Ti2AlC (P63/mmc), MAX phase, (0001)[1-100] shear, other stresses relaxed; r2SCAN; length of the most stretched Ti–Al bond at 11.5% shear strain: 3.265 angstrom; length of the most stretched Ti–Al bond at 12.2% shear strain: 3.310 angstrom; length of the most stretched Ti–Al bond at 12.7% shear strain: 3.341 angstrom; length of the most stretched Ti–Al bond at 13.1% shear strain: 3.375 angstrom; length of the most stretched Ti–Al bond at 14% shear strain: 3.452 angstrom